amorphous InGaZnO₄ with a low mass density of 5.24 g cm⁻³, O atom (neighbours Ga at 1.81 Å (which has 4 O), Ga at 1.84 Å (4 O), Zn at 2.01 Å (4 O)), pristine structure from quench run 8, 1 eV line broadening, absolute energy scale set by the measured peak of ZnO by r2SCAN with a full core hole (remark: such values missed their lab check; a learned potential made the glass) => oxygen K-edge photoabsorption onset (defined by σ reaching 0.25 Mb) 532.74 eV, centroid energy of the O K-edge absorption spectrum between 528 and 548 eV 538.81 eV, energy of the 1st of 2 peaks in the oxygen K-edge X-ray absorption spectrum 535.2 eV, E_peak (O K-edge XAS, 2nd of 2 peaks) 546.5 eV
amorphous multicomponent oxide with In, Ga and Zn cations in a mole ratio of 1:4:1, Ga atom (neighbours O at 1.82, 1.86, 1.91 and 1.94 Å; nearest metal Ga at 3.03 Å; 3.27 Å from the defect) at interstitial H (charge +1; as a hydroxyl; nearest metals Ga at 2.4 Å, Ga at 2.4 Å, Ga at 2.8 Å, Zn at 2.9 Å and Ga at 3.0 Å) by LAK ΔSCF on r2SCAN geometries (remark: not checked against measurements; a learned potential made the glass; without the cell's charged background, about 0.2 eV higher per unit of positive charge) => Ga 2p XPS binding energy shift vs. the mean over Ga atoms in the defect-free film 0.67 eV
amorphous multicomponent oxide with In, Ga and Zn cations in a mole ratio of 1:1:2, O atom (neighbours Ga at 1.79 Å (which has 4 O), Zn at 1.97 Å (4 O), In at 2.06 Å (5 O); 2.7 Å from the defect) at an O vacancy (charge +2; the missing O was bonded to 2 Ga and 1 Zn; nearest metals Zn at 2.6 Å, Ga at 2.9 Å, Ga at 3.0 Å, Zn at 3.1 Å and Zn at 3.2 Å), smeared by 1 eV, energy axis anchored to the peak position measured for ZnO by LAK with a full core hole on r2SCAN geometries (remark: such values missed their lab check; a learned potential made the glass; includes a lasting rearrangement of the glass) => oxygen K-edge photoabsorption onset (defined by σ reaching 0.25 Mb) 531.86 eV, centroid energy of the O K-edge absorption spectrum between 528 and 548 eV 538.38 eV, energy of the 1st of 3 peaks in the oxygen K-edge X-ray absorption spectrum 535.6 eV, E_peak (O K-edge XAS, 2nd of 3 peaks) 543.6 eV, O K-edge XANES peak position (peak 3 of 3) 547.0 eV
α-cristobalite SiO₂(101) with a single-silanol density of 4.9 nm⁻², band of the Si-O stretch of OH bonded to Si (mixed with the bend of OH bonded to Si; motion of the slab's own bonds; 5 modes per cell) at the reacting site before the step O-H* + Hf(OEt)4 → O-Hf(OEt)3* + EtOH, supercell cross-section 1.6 nm² by rev-vdW-DF2 => mean internuclear distance r of the bonds taking part in the stretch 1.644 angstrom
gas-phase dissociative electron attachment e⁻ + Ti(OMe)4(OMe2) → Ti(OMe)3(OMe2)⁻ (as loosely held pieces) + OCH3 by ωB97M-V//ωB97X-D3(BJ) (remark: not checked against measurements) => 0 K thermochemical threshold energy 3.85 eV
amorphous multicomponent oxide with In, Ga and Zn cations in a mole ratio of 5:1:6, Zn atom (bonded to 4 O; 3.70 Å from the defect) at an O vacancy with one H 2.7 Å away (charge -1; as H on metal; the missing O was bonded to 1 In and 3 Zn; the metals nearest to the vacant site are Zn at 1.6 Å, Zn at 1.8 Å, In at 2.0 Å, Zn at 2.2 Å and Zn at 3.1 Å) by HSE06 on r2SCAN geometries (remark: such values missed their lab check; a learned potential made the glass; it may ionize in a larger cell; metals trap two of the electrons, and in HSE06 such forms are almost never as stable as charge +1; the sign means little, as η is near 1) => nuclear quadrupole coupling constant C_Q of ⁶⁷Zn -18.9 MHz
initial intermediate in aqueous-phase Ge–Si bond breaking by OH⁻ in the Ge(SiH₃)(OH)₂–SiH₃ cluster model of SiGe, 6 further explicit waters, etchant at 1 mol/L, associative path; at this point: adduct by ωB97M-V/SMD//B3LYP-D4 => Wiberg bond order between the central Ge and the leaving Si 0.93, IAO partial charge of the central Ge 0.87 e, IAO partial charge of the leaving silicon atom 0.38 e
gaseous PHF, name: fluorohydridophosphorus by binary-encounter-Bethe (BEB) theory on G0W0 levels//ωB97X-D3(BJ) (remark: not checked against measurements) => total ionization cross section at an incident electron energy of 70 eV 4.82 Å², total ionization cross section at an incident electron energy of 100 eV 4.77 Å², total ionization cross section at an incident electron energy of 200 eV 3.89 Å², total ionization cross section at an incident electron energy of 500 eV 2.35 Å², total ionization cross section at an incident electron energy of 1000 eV 1.44 Å²
antipolar orthorhombic (Pbca) ZrO2 with Ge on 6.25% of the cation sites and Ce on 6.25% of the cation sites, stress-free, one quasi-random Zr28Ge2Ce2O64 cell by PBEsol (remark: not checked against measurements) => shortest lattice parameter of the pseudocubic cell 5.040 angstrom, median of the three pseudocubic lattice parameters 5.082 angstrom, longest pseudocubic axis 5.239 angstrom
transition state for the gas-phase protolysis reaction In(CH₃)₂F + HF → In(CH₃)F₂ + CH₄, reaction path with spin multiplicity 1 by ωB97X-D3(BJ) => bond-forming H···C distance 1.44 angstrom, H–C Mayer bond order (forming bond) 0.43
(111) surface of iridium with 25% of its fcc hollows occupied by oxygen in a 2×2 superstructure, surface Ir atom (bonded to O and 9 Ir, and to Ti of the adsorbate; 1.2 Å below the adsorbate-free surface's top heavy atom; one of 2 alike) beside reacted TiI4 (split into I3Ti (on Ir and O) and I (on Ir)), coverage = 0.98/nm2 by RPBE ΔSCF on r2SCAN+rVV10 geometries (remark: its lab check passed, but had no case like this; other products may be lower) => Ir 4f7/2 binding energy (referenced to the Fermi level, calibrated to one measured line) 60.64 eV, Ir 4f7/2 chemical shift referenced to the substrate's own Ir 4f7/2 line -0.17 eV
thermal atomic layer deposition of MoSi₂ from Mo(CO)₆ followed by Si₂Cl₆ and then H₂ on the Mo/Si-terminated (110) surface of tetragonal MoSi₂, doses: 10 Pa for 2 s then 100 Pa for 10 s then 100 Pa for 10 s, with 5 s purges by a mean-field microkinetic model on rev-vdW-DF2 (worse than guessing on published processes) (remark: this model missed its lab check; growth from the precursor alone may be false; the model has no sink for the precursor's carbon, so any that stays limits growth; some by-products' volatility is assumed; unlimited, CVD-like growth from an endless supply of gas, with solid C favoured) => net areal density of Mo atoms added per cycle at 300 °C 2.0 atoms/nm², net areal density of Si atoms added per cycle at 300 °C 4.1 atoms/nm²
amorphous multicomponent oxide with In, Ga and Zn cations in a mole ratio of 4:2:3, O atom (neighbours Zn at 1.95 Å (which has 4 O), Ga at 1.97 Å (5 O), In at 2.07 Å (5 O)), pristine structure from quench run 6, 1 eV line broadening, absolute energy scale set by the measured peak of ZnO by r2SCAN with half a core hole (remark: not checked against measurements; a learned potential made the glass) => σ_peak (O K-edge absorption, 1st of 3 peaks) 0.96 Mb, X-ray absorption cross-section σ at the 2nd of 3 O K-edge peaks 1.06 Mb, absolute height of the 3rd of 3 oxygen K-edge absorption peaks 0.42 Mb
reaction HCOOH* → HCO* + OH* on Ru(0001) precovered with 1.3 hfac per nm², 1.59 nm² cell, hfac: hexafluoroacetylacetonate by rev-vdW-DF2 (remark: this method missed its lab check on clean surfaces' barriers; any barrier to entering the layer is left out) => transition-state energy referenced to the vapor-phase reactant -0.74 eV
the aqueous cleavage of the Zr-N bond of ZrF3-NH2 (a cluster model of the oxidised surface of a nitride of Zr) by HF with H3O⁺, 3 further explicit waters, etchant at 1 mol/L, its parts already together, a path on which the metal first binds the new group by ωB97M-V/C-PCM//B3LYP-D4 (remark: this method missed its lab check; the metal has fewer neighbors than in many solids, so may react far more easily than its film; the metal may hold too few waters; ωB97M-V's barriers on metals are below measured ones) => Gibbs free energy barrier at 25 °C (largest rise from the reactants or any preceding minimum) 67.5 kJ mol⁻¹, log₁₀(k_TST/s⁻¹) per bond (25 °C, [preassociated etchant] = 1 M) 1.0
Si, Sn_Si-Nᵢ pair, spin magnetic moments of 1 and 0 μB in charge states 0 and -1, respectively, metastable in charge state 0 by DD-r2SCAN (remark: such values missed their lab check) => emission FWHM at 0 K for hole capture in charge state -1 0.14 eV
adsorbate-free hexagonal La₂O₃(0001), etch step SOCl2(g) → Cl (on 2 La) + SOCl (on 1 La and 1 O), with the surface's La-O formed (SOCl2 breaking its S-Cl bond), supercell cross-section 1.20 nm² by r2SCAN+rVV10 (remark: not checked against measurements; the adsorbed state is a chemically bound adduct; the path starts from an adduct) => energy change on adsorption of the intact reactant (negative if bound) -0.98 eV
N-terminated ε-TaN(10-11) slab with B in a subsurface interstitial position, 1.2 × 10¹⁴ B atoms/cm², most stable position down to a depth of 2.15 Å by rev-vdW-DF2 (remark: metastable, as a structure with a displaced host atom lies over 1 eV lower) => perpendicular height of boron measured from the outermost atoms of the clean surface -1.77 angstrom, shortest B–N distance 1.45 angstrom, shortest B–Ta distance 2.18 angstrom, q_Bader(B) 0.12 e
am-HfO₂ with a surface F concentration of 6.7 at./nm², surface Hf atom (bonded to 5 O and F, and to F of the adsorbate; 3.3 Å below the adsorbate-free surface's top heavy atom) beside intact adsorbed MoF6, coverage = 0.84/nm2 by HSE06 ΔSCF on r2SCAN+rVV10 geometries (remark: its lab check passed, but had no case like this; one small patch, and a learned potential made the glass; the surface is metastable, as it has a lower form; its calibration, in a metal, may not carry over; a bond of the surface opens; less sure for a transition metal in a compound) => Hf 4f7/2 binding energy (referenced to the vacuum level of the adsorbate-free surface, calibrated to one measured line) 22.41 eV
wurtzite GaN (P63mc), Sc on Ga's site next to interstitial F, net spin 1 μB at charge 0 and 0 μB at charge -1 by HISS (remark: one charge is never the lowest (negative U)) => mass-weighted lattice relaxation ΔQ between the 0 and -1 charge states 5.38 amu^½ Å, max. atomic displacement, 0/-1 0.60 angstrom
layered hexagonal GaN alloyed with Ca and Sn (12.5% and 12.5% of the cation sublattice, respectively), flat layers imposed, zero external stress, random alloy modelled by one Ga₃₆Ca₆Sn₆N₄₈ SQS by LDA (remark: not checked against measurements) => lattice parameter a 3.417 angstrom, c 4.653 angstrom
cubic Y₂O₃ (Ia-3, #206), Ca_Y-Ge_Y pair, charge +1, spin 1/2, on the Y site with 6 O at a mean 2.28 Å and the Y site with 6 O at a mean 2.28 Å, about C1 symmetry, nucleus: Ge with 4 O at 1.79 to 1.82 Å, part of the defect, 2.93 Å from the atom with the most spin by PBEsol on HSE06 geometries => ⁷³Ge NQCC (eQV_zz/h) 19.1 MHz, ∫(ρ↑ − ρ↓) dV over the atom's Voronoi cell -0.003 electrons
non-crystalline Ga-Zn oxide of metal composition Ga:Zn = 2:1, Ga atom (bonded to 5 O at 1.84 to 2.25 Å), no defects, quench #4 by r2SCAN with semicore states (remark: such values missed their lab check; a learned potential made the glass) => ⁷¹Ga NMR quadrupolar coupling parameter C_Q -10.8 MHz
interstitially incorporated Y in amorphous Si₂N₂O, εF = Eg/2, referenced to the VBM by r²SCAN (remark: not checked against measurements; a learned potential made the glass; the guest binds to a flaw of the glass in some cells) => minimum-energy charge state q 1 e